Computed values

Calculations on Ba2ZrTiO6 [Fm-3m] (-1.5% uniaxial strain along [111]) with PBE (remark: doubtful) yield a direction-averaged hole mass m_h (harmonic mean) of 1.254 m_e.
With PBEsol, we obtain for ordered Si1.5Ge0.5C [Imm2, #44] a near-Fermi-level density of states (DOS, window half-width ≈ 0.2 eV) of 0.131 states/eV per atom.
Calculations on Al3PAs2 [I-4m2, #119] with MACE-MPA-0 (machine-learned potential) yield a Voigt–Reuss–Hill shear modulus of 37.79 GPa, a VRH-averaged elastic modulus E of 99.16 GPa, a c11 of 148.0 GPa, a c12 of 45.45 GPa, a c13 of 72.27 GPa and a c33 of 115.2 GPa.
With HSE06@PBE, we obtain for body-centered tetragonal zinc monoxide a calculated E_g of 2.5 eV. Measurements on ZnO (phase not stated) find a band gap of 3.37 eV (intrinsic ZnO).